Computed values

compound; space group; system; method; remark; result
wurtzite zinc oxide; P63mc, #186; point defect N_O, charge state +1, 2 unpaired electrons, free-carrier scattering neglected, defect concentration 1 × 10²⁰ cm⁻³; PBEsol (partly with r2SCAN force constants) + T-matrix and Boltzmann transport; "the same calculation in r2SCAN missed its lab check on dopants that give free carriers; the defect's scattering is probably a little low; leaves out scattering by the defect's spin or reorientation; from a small supercell, whose images affect the defect strongly; sensitive to a small gap between the defect's levels"; "κ_L (⊥ c, 300 K) 33.4 W/(m·K); phonon thermal conductivity parallel to the c-axis at T = 300 K 37.0 W/(m·K)"
amorphous In-Ga-Zn oxide (In:Ga:Zn = 2:1:2); -; "O atom (neighbours Zn at 1.95 Å (which has 4 O), Ga at 2.02 Å (4 O), In at 2.18 Å (5 O), Zn at 2.23 Å (4 O); 2.81 Å from the defect) at an O vacancy holding one H (charge +1; as H on metal; the missing O was bonded to 1 Ga and 3 Zn; nearest metals Zn at 2.0 Å, Zn at 2.2 Å, Ga at 2.3 Å, Zn at 2.7 Å and Zn at 3.3 Å)"; HSE06 ΔSCF on r2SCAN geometries; "not checked against measurements; a learned potential made the glass; without the cell's charged background, about 0.2 eV higher per unit of positive charge"; ΔBE(O 1s) relative to the O mean in the defect-free film 0.78 eV
a free-standing (111) film of 3 cation layers cut from non-polar orthorhombic (Pbcn) ZrO2; -; indexed on a 5.0 × 5.6 × 5.2 Å cell, bare; LDA on r2SCAN+rVV10 geometries; "not checked against measurements; the Pbcn crystal isn't quite a minimum; it may have no barrier to the lower form; only metastable"; "surface energy (mean of both faces) 1.6 J/m2; energy difference E − E_m (m: bulk monoclinic P21/c phase) 999.4 meV per cation; abs(E_vac(top face) − E_vac(bottom face)) 0.41 eV"
La2O3(0001) (hexagonal phase, clean surface); -; "Si atom (in ClH2Si; bonded to 2 H and Cl, and to O of the surface) of reacted SiH2Cl2 (split into ClH2Si (on La and O) and Cl (on La)), adsorption density 0.83 nm⁻²"; r2SCAN+rVV10; other products may be lower; "minimum Si–H bond length 1.47 Å; longest Si–H bond length 1.48 Å; silicon–chlorine bond length 2.11 Å; r(Si_ads–O_surf) 1.63 Å; height above the topmost non-hydrogen atom of the adsorbate-free surface 2.2 Å"
Ir(111)-(2×2) with 0.25 ML of O in fcc sites; -; "C atom (in C2H7NSi; bonded to 3 H and N; one of 2 alike) of reacted SiH3(NMe2) (split into C2H7NSi (on Ir and O), H (on Ir) and OH (with O from the slab, with no bond to the surface)), adsorption density 0.98 nm⁻²"; RPBE ΔSCF on r2SCAN+rVV10 geometries; "not checked against measurements; other products may be lower"; core-level C 1s binding-energy shift (relative to C bonded to 3 H and N in gaseous SiH3(NMe2), after adding the adsorbate-free surface's work function) -1.08 eV
CoH(PF3)4(ads) on (Co,Si)-terminated CoSi(100) with N(CH3)2(ads) already present at 2.6 nm⁻²; -; cell cross-section 1.56 nm^2; RPBE//rev-vdW-DF2; "the same calculation in rev-vdW-DF2 missed its lab check on clean surfaces; it may split as it lands"; "chemisorption or physisorption energy (negative if bound) 0.30 eV; weakening of adsorption relative to the clean surface (positive if weaker) -0.28 eV"
diffusion of N along the (11-22)[1-100] symmetric tilt GB in hcp Ru; -; -; RPBE; the same calculation in r2SCAN missed its lab check; segregation energy referenced to the solute's lowest-energy site in bulk Ru (negative values favor segregation) -0.63 eV
monoclinic hafnium oxide; P21/c, #14; Y_Hf-Zr_Hf, charge 0, spin 1/2, about C1 symmetry, nucleus: O with 1 Zr at 1.99 Å, 1 Hf at 2.10 Å and 1 Y at 2.16 Å, 2.9 Å from the atom with the most spin; DD-PBE0 on HSE06 geometries; -; "¹⁷O A_iso -4.64 MHz; ¹⁷O dipolar hyperfine coupling T (A∥ = a_iso + 2T) -4.49 MHz; ¹⁷O quadrupole coupling constant -0.92 MHz; Voronoi spin population of the atom 0.025 electrons"
titanium monosilicide; Pnma, #62; point defect Rh_Ti, chemical-potential range limited by precipitation of the pure elements or by vacancies forming spontaneously, without other compounds as competing phases; optB86b-vdW on r2SCAN geometries; not checked against measurements; "defect formation energy of dissolved Rh, Ti-rich chemical potentials, bulk Rh reference 1.38 eV; defect formation energy of dissolved Rh, Si-rich chemical potentials, bulk Rh reference -0.17 eV"
amorphous 1:4:1 indium-gallium-zinc oxide; -; "O atom (bonded to 2 In, 1 Ga and 1 Zn; to 2 In and 1 Ga without the defect; 2.63 Å from the defect) at interstitial H (charge -1; as a hydroxyl; nearest metals Ga at 2.4 Å, Zn at 2.5 Å, Ga at 2.8 Å, In at 2.8 Å and Zn at 3.0 Å)"; r2SCAN; "not checked against measurements; a learned potential made the glass; metals trap two of the electrons, and in HSE06 such forms are almost never as stable as charge +1; without the cell's charged background, about 0.2 eV higher per unit of positive charge; with the core hole its sign may differ"; "O 1s XPS binding energy shift (initial-state approximation) referenced to the mean of all O sites in the defect-free film -0.56 eV; initial-state O 1s core-level shift (CLS) from the same atom's binding energy in the pristine structure -0.01 eV"
surface reaction Al(CH3CH(CH2)CH3)3(a) → Al(CH3CH(CH2)CH3)2(a) + CH3CH(CH2)CH3(a) on Al/Ni-terminated NiAl(110) with a preadsorbed CH2CHCH2 density of 1.8 nm⁻²; -; cell cross-section 1.64 nm^2; rev-vdW-DF2; "this method missed its lab check on clean surfaces' barriers; the barrier may be too high, as the path starts above the reactants' lowest state; the saddle has no imaginary mode on a rigid slab; the layer rearranges into a higher form than its reference, and a lower one may exist"; reaction barrier measured from the adsorbed reactant 0.50 eV
clean Si(001)-(2×1) apart from the reaction site; -; "reaction SiH2Cl* → SiHCl* + H* (decomposition of an adsorbed fragment; the group's H moves to a surface Si atom that is three or more bonds from its site, and its Si atom bonds to a surface Si atom that is two bonds from its site) at the two atoms of one dimer (Si-SiH2Cl and Si-Cl), periodic surface cell, 2.36 nm²"; transition-state theory on HSE06-D3(BJ)//r2SCAN+rVV10; "r2SCAN+rVV10 missed its lab check on barriers; a bare dimer is flat rather than buckled in some state; a spin crossing wasn't calculated; may be too high, as neighbouring dimers tilt alike at a saddle; the reference surface relaxed to a lower form"; log10 of the rate coefficient for crossing the barrier, in s⁻¹, at 400 °C 5.1
reaction Rh(hfac)(CO)2* → Rh(CF3C(O)CC(CF3)O)(CO)2* + H* on Rh(111) precovered with 0.6 hfac per nm²; -; 1.57 nm² cell, hfac: hexafluoroacetylacetonate; harmonic transition-state theory on optB88-vdW//rev-vdW-DF2; "the same calculation in rev-vdW-DF2 missed its lab check on clean surfaces' barriers; may be too fast, as any rise to the separated fragments isn't counted"; "log10(k_f/s⁻¹) at 200 °C -0.2; log10(k_f/s⁻¹) at 300 °C 2.3; log10(k_f/s⁻¹) at 400 °C 4.0; decadic logarithm of the reactive sticking coefficient at 300 °C in the absence of blocking by the layer 0.0"
the reaction Pt(CH2CHCH2)* + O* → Pt(CH2CHCH)* + OH* on Pt(111); -; -; harmonic transition-state theory on optB88-vdW//rev-vdW-DF2; the same calculation in rev-vdW-DF2 missed its lab check on barriers; "base-10 logarithm of the per-site forward rate constant in s⁻¹ at 200 °C and unit coverages -1.0; base-10 logarithm of the per-site forward rate constant in s⁻¹ at 300 °C and unit coverages 1.5; base-10 logarithm of the per-site forward rate constant in s⁻¹ at 400 °C and unit coverages 3.2; log₁₀(k_−1/s⁻¹), reverse step, per site with θ = 1 for each reacting adsorbate, T = 300 °C 4.1"
β-Si3N4(10-10) with 4.5 NH2/nm² and 4.5 NH/nm²; -; band of the N-H stretch of NH bonded to two Si (2 modes per cell) at the reacting site after the step N-H* + Hf(NMe2)4 → N-Hf(NMe2)3* + HNMe2, supercell cross-section 1.3 nm²; rev-vdW-DF2; "not checked against measurements; the product may have lower forms"; I_IR per cell (E ⊥ surface) 36 km/mol
zinc-blende Si0.5Ge0.5; F-43m, #216; P_Si-V_Si, chemically ordered alloy, total spin moment of 0 μ_B in the +1 charge state and 1 μ_B in the 0 charge state; HSE06; "the same atoms are lower as another defect; the spin is unsure; from an extrapolated curve; such barriers missed their lab check, and real ones can be far lower"; "electron capture barrier E_b (classical, CCD, initial charge state q = +1) 1.54 eV; classical activation energy for hole capture at charge 0, from the CC diagram 0.01 eV"